Simulation summary

[r2SCAN with HSE06 band edges] Ba3SiO5 (tribarium silicate) [I4/mcm], vacant Ba site (Va_Ba), 8h site at (0.18, 0.68, 0) (remark: further charges may be stable): no-phonon line energy for electron trapping by the defect in charge state -1 = 3.82 eV, reorganization energy for electron capture by the q = -1 defect = 0.87 eV, ⟨ħω⟩ (e⁻ capture, initial q = -1) = 41 meV, lower bound on the Huang–Rhys factor S for electron capture in charge state -1 = 21.4, classical NMP barrier (e⁻ capture, initial charge state -1) = 2.49 eV, vertical emission energy for radiative electron capture by the -1 state = 2.95 eV